DFT results

- Cr4Co8Al3Ge in #166: r²SCAN avg. Bader charge (Cr) 0.67 e, avg. Bader charge (Co) -1.05 e, avg. Bader charge (Al) 1.95 e, avg. Bader charge (Ge) -0.12 e
- Y3PdSn3 in #12: r²SCAN avg. Bader charge (Y) 1.59 e, avg. Bader charge (Pd) -1.18 e, avg. Bader charge (Sn) -1.20 e
- CaRh4P2 in P42/mnm: r²SCAN avg. Bader charge (Ca) 1.40 e, avg. Bader charge (Rh) -0.20 e, avg. Bader charge (P) -0.29 e
- Sm2HfS5 in #62: r²SCAN avg. Bader charge (Sm) 1.95 e, avg. Bader charge (Hf) 2.26 e, avg. Bader charge (S) -1.23 e
- Ni2Sb3Te in #6: r²SCAN avg. Bader charge (Ni) -0.19 e, avg. Bader charge (Sb) 0.18 e, avg. Bader charge (Te) -0.16 e
- ScNiAl3 in #62: r²SCAN avg. Bader charge (Sc) 1.45 e, avg. Bader charge (Ni) -3.96 e, avg. Bader charge (Al) 0.84 e
- Cu2MnZr8(PO4)12 in #2: r2SCAN+U avg. Bader charge (Cu) 0.74 e, avg. Bader charge (Mn) 1.63 e, avg. Bader charge (Zr) 2.82 e, avg. Bader charge (P) 3.91 e, avg. Bader charge (O) -1.51 e
- Rb2UIBr5 in #8: r2SCAN+U avg. Bader charge (Rb) 0.88 e, avg. Bader charge (U) 2.21 e, avg. Bader charge (I) -0.63 e, avg. Bader charge (Br) -0.67 e
- TlIn2Br4 in #12: r2SCAN+rVV10 avg. Bader charge (Tl) 0.69 e, avg. Bader charge (In) 0.93 e, avg. Bader charge (Br) -0.64 e
- Fe2Pt8Zn in #12: r²SCAN avg. Bader charge (Fe) 0.97 e, avg. Bader charge (Pt) -0.34 e, avg. Bader charge (Zn) 0.76 e
- SrMgGe in P4/nmm: r²SCAN avg. Bader charge (Sr) 1.32 e, avg. Bader charge (Mg) 1.48 e, avg. Bader charge (Ge) -2.80 e
- TeI4 in #2: r2SCAN+rVV10 avg. Bader charge (Te) 0.87 e, avg. Bader charge (I) -0.22 e